Calculated properties

At the binary-encounter-Bethe (BEB) theory on G0W0 levels//ωB97X-D3(BJ) level, gaseous CHBr3 (name: tribromomethane) (remark: not checked against measurements) shows a ⟨σ_ion v⟩ for Maxwellian electrons at kT_e = 2 eV of 4.5e-16 m³/s, a ⟨σ_ion v⟩ for Maxwellian electrons at kT_e = 3 eV of 3.8e-15 m³/s, a ⟨σ_ion v⟩ for Maxwellian electrons at kT_e = 5 eV of 2.4e-14 m³/s and a ⟨σ_ion v⟩ for Maxwellian electrons at kT_e = 10 eV of 1.2e-13 m³/s. According to binary-encounter-Bethe (BEB) theory on G0W0 levels//ωB97X-D3(BJ), gaseous MoO2I (name: iododioxomolybdenum) (remark: not checked against measurements) has a ⟨σ_ion v⟩ for Maxwellian electrons at kT_e = 2 eV of 3.6e-16 m³/s, a ⟨σ_ion v⟩ for Maxwellian electrons at kT_e = 3 eV of 3e-15 m³/s, a ⟨σ_ion v⟩ for Maxwellian electrons at kT_e = 5 eV of 1.9e-14 m³/s and a ⟨σ_ion v⟩ for Maxwellian electrons at kT_e = 10 eV of 9.3e-14 m³/s. According to binary-encounter-Bethe (BEB) theory on G0W0 levels//ωB97X-D3(BJ), gaseous AlH2(PH3) (name: dihydrido(phosphine)aluminium) (remark: not checked against measurements) has a ⟨σ_ion v⟩ for Maxwellian electrons at kT_e = 2 eV of 1.2e-15 m³/s, a ⟨σ_ion v⟩ for Maxwellian electrons at kT_e = 3 eV of 5.7e-15 m³/s, a ⟨σ_ion v⟩ for Maxwellian electrons at kT_e = 5 eV of 2.5e-14 m³/s and a ⟨σ_ion v⟩ for Maxwellian electrons at kT_e = 10 eV of 9.6e-14 m³/s. At the binary-encounter-Bethe (BEB) theory on G0W0 levels//ωB97X-D3(BJ) level, gaseous IrF3 (name: iridium trifluoride) (remark: not checked against measurements) shows a ⟨σ_ion v⟩ for Maxwellian electrons at kT_e = 2 eV of 1e-16 m³/s, a ⟨σ_ion v⟩ for Maxwellian electrons at kT_e = 3 eV of 1e-15 m³/s, a ⟨σ_ion v⟩ for Maxwellian electrons at kT_e = 5 eV of 8e-15 m³/s and a ⟨σ_ion v⟩ for Maxwellian electrons at kT_e = 10 eV of 4.9e-14 m³/s. At the binary-encounter-Bethe (BEB) theory on G0W0 levels//ωB97X-D3(BJ) level, gaseous SiMe (name: methylsilicon) (remark: not checked against measurements) shows a ⟨σ_ion v⟩ for Maxwellian electrons at kT_e = 2 eV of 8.2e-16 m³/s, a ⟨σ_ion v⟩ for Maxwellian electrons at kT_e = 3 eV of 4.2e-15 m³/s, a ⟨σ_ion v⟩ for Maxwellian electrons at kT_e = 5 eV of 1.8e-14 m³/s and a ⟨σ_ion v⟩ for Maxwellian electrons at kT_e = 10 eV of 7.1e-14 m³/s. According to binary-encounter-Bethe (BEB) theory on G0W0 levels//ωB97X-D3(BJ), gaseous GeF(NH2)2 (name: diamidofluorogermanium) (remark: not checked against measurements) has a ⟨σ_ion v⟩ for Maxwellian electrons at kT_e = 2 eV of 2.6e-16 m³/s, a ⟨σ_ion v⟩ for Maxwellian electrons at kT_e = 3 eV of 2e-15 m³/s, a ⟨σ_ion v⟩ for Maxwellian electrons at kT_e = 5 eV of 1.2e-14 m³/s and a ⟨σ_ion v⟩ for Maxwellian electrons at kT_e = 10 eV of 6.5e-14 m³/s. According to binary-encounter-Bethe (BEB) theory on G0W0 levels//ωB97X-D3(BJ), gaseous In(EtCp)Me (name: (ethylcyclopentadienyl)(methyl)indium) (remark: not checked against measurements) has a ⟨σ_ion v⟩ for Maxwellian electrons at kT_e = 2 eV of 1.7e-15 m³/s, a ⟨σ_ion v⟩ for Maxwellian electrons at kT_e = 3 eV of 9.3e-15 m³/s, a ⟨σ_ion v⟩ for Maxwellian electrons at kT_e = 5 eV of 4.7e-14 m³/s and a ⟨σ_ion v⟩ for Maxwellian electrons at kT_e = 10 eV of 2.1e-13 m³/s. According to binary-encounter-Bethe (BEB) theory on Hartree-Fock orbitals with an ωB97M-V threshold, gaseous WCl2Br3 (name: tribromodichlorotungsten) (remark: not checked against measurements; its ionization threshold is unsure) has a ⟨σ_ion v⟩ for Maxwellian electrons at kT_e = 2 eV of 4.8e-16 m³/s and a ⟨σ_ion v⟩ for Maxwellian electrons at kT_e = 3 eV of 4.2e-15 m³/s. According to binary-encounter-Bethe (BEB) theory on G0W0 levels//ωB97X-D3(BJ), gaseous SnCl(NH2) (name: amidochlorotin) (remark: not checked against measurements) has a ⟨σ_ion v⟩ for Maxwellian electrons at kT_e = 2 eV of 4.2e-16 m³/s, a ⟨σ_ion v⟩ for Maxwellian electrons at kT_e = 3 eV of 3.2e-15 m³/s, a ⟨σ_ion v⟩ for Maxwellian electrons at kT_e = 5 eV of 1.9e-14 m³/s and a ⟨σ_ion v⟩ for Maxwellian electrons at kT_e = 10 eV of 8.8e-14 m³/s. At the binary-encounter-Bethe (BEB) theory on G0W0 levels//ωB97X-D3(BJ) level, gaseous Hf(OMe)3 (name: trimethoxohafnium) (remark: not checked against measurements) shows a ⟨σ_ion v⟩ for Maxwellian electrons at kT_e = 2 eV of 1.4e-15 m³/s, a ⟨σ_ion v⟩ for Maxwellian electrons at kT_e = 3 eV of 6.9e-15 m³/s, a ⟨σ_ion v⟩ for Maxwellian electrons at kT_e = 5 eV of 3.3e-14 m³/s and a ⟨σ_ion v⟩ for Maxwellian electrons at kT_e = 10 eV of 1.5e-13 m³/s. At the binary-encounter-Bethe (BEB) theory on G0W0 levels//ωB97X-D3(BJ) level, gaseous SbCl2 (name: antimony dichloride) (remark: not checked against measurements) shows a ⟨σ_ion v⟩ for Maxwellian electrons at kT_e = 2 eV of 4.3e-16 m³/s, a ⟨σ_ion v⟩ for Maxwellian electrons at kT_e = 3 eV of 3.2e-15 m³/s, a ⟨σ_ion v⟩ for Maxwellian electrons at kT_e = 5 eV of 2e-14 m³/s and a ⟨σ_ion v⟩ for Maxwellian electrons at kT_e = 10 eV of 9.4e-14 m³/s. At the binary-encounter-Bethe (BEB) theory on G0W0 levels//ωB97X-D3(BJ) level, gaseous CrO2Cl (name: chlorodioxochromium) (remark: not checked against measurements) shows a ⟨σ_ion v⟩ for Maxwellian electrons at kT_e = 2 eV of 9.8e-17 m³/s, a ⟨σ_ion v⟩ for Maxwellian electrons at kT_e = 3 eV of 1.1e-15 m³/s, a ⟨σ_ion v⟩ for Maxwellian electrons at kT_e = 5 eV of 9.1e-15 m³/s and a ⟨σ_ion v⟩ for Maxwellian electrons at kT_e = 10 eV of 5.5e-14 m³/s.